First-principles data

Within GGA-PBEsol, MgZnCdHgTe4 in I-4 is found to have a second-order elastic constant C33 of 55.48 GPa, a second-order elastic constant C44 of 20.85 GPa, a Γ-point frequency of the computational cell's topmost phonon branch of 254.0 cm^-1, an alloy formation enthalpy from the I-4 parent compounds MgCd2HgTe4 and MgZn2HgTe4 of 1.528 meV/atom, an isotropic Poisson ratio (VRH) of 0.338 and a polycrystalline longitudinal elastic wave velocity vl of 3.271 km/s.

MgRh2Bi4 in R-3m was studied in GGA-PBEsol, where its second-order elastic constant C33 equals 94.20 GPa, its second-order elastic constant C44 equals 37.73 GPa, its isotropic Poisson ratio (VRH) equals 0.366, its polycrystalline longitudinal elastic wave velocity vl equals 3.209 km/s, its aggregate shear-wave velocity VS equals 1.475 km/s and its Debye temperature from elastic constants equals 171.7 K.

Al3Cu2RhZr3 in P-62m was studied in GGA-PBEsol, where its second-order elastic constant C33 equals 190.4 GPa, its second-order elastic constant C44 equals 96.41 GPa and its isotropic Poisson ratio (VRH) equals 0.292.

Within r²SCAN, Ga3ZnCo4 in P4/mmm is found to have a second-order elastic constant C33 of 292.2 GPa, a second-order elastic constant C44 of 132.0 GPa, an isotropic Poisson ratio (VRH) of 0.278, a polycrystalline longitudinal elastic wave velocity vl of 6.021 km/s, an aggregate shear-wave velocity VS of 3.340 km/s and a Debye temperature from elastic constants of 491.2 K.